compound & symmetry & case & method & remark & result \\
\hline
diamond cubic Si & Fd-3m & Ga on Si's site next to interstitial F, charge 0, C1 symmetry, local vibrational mode: the only one, mainly a stretch of Si-F & HSE06 at r2SCAN's lattice & - & harmonic wavenumber (64-site cell, one k-point) 748 cm-1 \\
AlN(10$\bar{1}$0) fully covered with Al–NH$_2$ and N–H groups (one adsorbate per top-layer Al or N) & - & band of the C-C stretch of CH3 bonded to C (mixed with the rock of CH3 bonded to C; one mode per cell) at the reacting site after the step N-H* + Hf(NEtMe)4 → N-Hf(NEtMe)3* + HNEtMe, 0.9 nm² cell & r2SCAN+rVV10 & noisy force constants; the product may have lower forms & harmonic wavenumber 1056 cm-1 \\